Simulation summary

LaTlSeTe in No. 160 / DFT-PBEsol / computed smallest valence-to-conduction band gap at the same k-point: 1.849 eV
La2Ni4InGa3 in P-4m2, neutral Ni-on-Ga antisite (4-fold site), 30-atom cell / DFT-PBEsol / near-Fermi-level density of states (DOS, window half-width ≈ 0.4 eV): 0.774 states/eV per atom
Mn2Fe3Co2 in No. 12 / DFT-PBEsol / polycrystalline longitudinal sound velocity: 6.382 km/s / transverse sound velocity v_t of the polycrystalline aggregate: 3.386 km/s / θ_D from elastic constants: 510.4 K
RhCu in No. 141, (001) surface plane, 11.1 Å thin film / hybrid DFT (HSE06) / E_vac − E_F: 4.9 eV
LaIr2GeP in P4/nmm, (100) surface, 8.3 Å film / hybrid DFT (HSE06) / near-Fermi-level density of states (DOS, window half-width ≈ 0.2 eV): 0.356 states/eV per atom
La2OSe2 in Cmc21 / SevenNet-0 (machine-learned potential) / E_f: -2.6 eV/atom
RbCrVCl6, slab cut parallel to the (11-20) plane, around 9 angstroms thick, outermost chlorine swapped out for fluorine / DFT-PBEsol / mean distance to the closest neighbouring atom: 2.242 angstrom / separation of the outermost nuclei along the surface normal: 8.935 angstrom / shortest interatomic distance between a substituted site and the remainder of the film: 1.825 angstrom
Ti4AlSb, slab cut parallel to the (110) plane, thickness: approx. 10 Å, indexing: ordered cell, substitution: Sc for outermost Ti / DFT-PBEsol / magnetic moment: 0.0 μB per atom
DySI in No. 59, ultrathin sheet, 1 ML / DFT (LDA) (remark: not the ground state) / magnetic moment: 1.7 μB per atom
R-niobium pentoxide, (010) surface plane, 3.8 Å thin film / HSE03 / IP: 7.6 eV; vs experiment: Nb2O5 (phase not stated): ionisation energy = 7.79 eV
CrBr2 in P42/mnm, (001) surface, 7.5 Å film / vdW-DF-cx / magnetic moment: 1.3 μB per atom
H-type lanthanum disilicate in No. 2, neutral Si vacancy defect (site 1 of 4), 44 atoms/cell / DFT (r2SCAN) (remark: doubtful) / average nearest-neighbor outward relaxation at the defect site: -0.156 angstrom / greatest distance moved by any host atom: 1.038 angstrom
InSb2Te3Se in No. 6 / DFT (LDA) / near-Fermi-level density of states (DOS, window half-width ≈ 0.4 eV): 0.379 states/eV per atom
Ta2MoZnGa in No. 26 / DFT (r2SCAN) / Zn–neighbour distance averaged over the 9 closest atoms: 2.625 angstrom
BaSrSe2O6 in No. 148, neutral interstitial O, 30 atoms/cell / DSH / computed largest spacing between adjacent energy levels near the Fermi level: 7.419 eV / computed HOMO-LUMO energy gap ΔE_HL: 7.419 eV
Nb3Te in No. 223, I at the Te position, on 1 of 8 sublattice sites / DFT-PBEsol / near-Fermi-level density of states (DOS, window half-width ≈ 0.4 eV): 0.546 states/eV per atom
Ba3Ca3As2P4 in P-62m, neutral As interstitial, 36-atom cell, from the pure elements / SOGGA (remark: doubtful: it includes the strain energy of another functional's geometry) / defect formation energy: 0.6 eV
Cu4Hg2Ge2Te7S in No. 1 / DFT-PBEsol / mixing energy relative to Cu2HgGeS4 and Cu2HgGeTe4 in the Pmn21 structure: 10.77 meV per atom
Zr2AgAl2 in No. 127, (100) surface plane, 13.2 Å thin film / vdW-DF3-opt2 / near-Fermi-level density of states (DOS, window half-width ≈ 0.2 eV): 0.668 states/eV per atom
CaInO2Cl in C2/m, (100) surface, 5.4 Å film / HISS / computed smallest valence-to-conduction band gap at the same k-point: 3.550 eV
FeNiZn2 in P4mm, neutral Fe-on-Zn antisite (next to 4 Ni and 8 Zn), 32-atom cell / DFT-PBEsol (remark: doubtful) / total spin magnetic moment of the cell: 23.53 Bohr magnetons
Mn2GeBr6 in No. 12, ultrathin sheet, 1 ML / LDA+U / IP: 6.6 eV
SrAgVO4 in P21/m, Mg substituting for Ag, 1 in 4 / DFT-PBEsol / unit-cell parameter a: 5.617 angstrom / lattice constant b: 6.072 angstrom / lattice constant c: 6.697 angstrom / ⟨d_NN⟩ (dopant site, 4-fold coordination): 2.029 angstrom / lattice volume change on a per-atom basis: -1.473 %
NbRu5NiAl5 in No. 119, neutral Al vacancy defect (site 2 of 3), 24-atom simulation cell, with respect to the elemental phases / MS0 (remark: doubtful: it includes the strain energy of another functional's geometry) / defect formation energy: 4.5 eV
MgY2HfO6 in No. 146, neutral Y vacancy defect (site 2 of 2), 40-atom simulation cell, with respect to the elemental phases / DFT (r2SCAN) / defect formation energy: 13.4 eV
Ga2SnTe in No. 122, (110) surface plane, 8.7 Å thin film / DFT-PBEsol / surface energy per unit area: 0.5 J m⁻²
ordered Mo0.75W0.25Te2 in No. 6 / HSE06+D3(BJ) / computed electronic band gap: 0.0 eV
GdTiO3 in No. 62 / DFT-PBEsol (remark: doubtful) / mean atomic volume: 11 Å³ per atom
ScAgZn2 in No. 216, (110) surface plane, 9.0 Å thin film / HSE03 (remark: doubtful: it includes the strain energy of another functional's geometry) / surface energy per unit area: 1.1 J m⁻²
CaMgSbI, ultrathin sheet / HLE17 / IP: 6.5 eV
In2GaP3 in No. 115, neutral H in an interstitial position, 24 atoms/cell / DFT-PBEsol / computed HOMO-LUMO energy gap ΔE_HL: 0.000 eV
YNi2Ga in No. 166, (11-20) surface plane, 12.3 Å thin film / DFT-PBEsol / near-Fermi-level density of states (DOS, window half-width ≈ 0.2 eV): 0.705 states/eV per atom